Simulation summary

At the HSE06 level, BeZnB [F-43m] shows a bulk modulus B0 of 133 GPa.
According to SevenNet-0 (machine-learned potential), Mg2SiTe3Se [Cm] (remark: doubtful: it relaxed to a cell whose proportions differ from the given one's by over 8%) has a bulk modulus B0 of 23 GPa.
At the PET-OMAD-S (machine-learned potential) level, Sr2ZnPbS4 [P2/m] shows a bulk modulus B0 of 46 GPa.
According to PBEsol, HfZrN2O [I4mm] has a bulk modulus B0 of 161 GPa.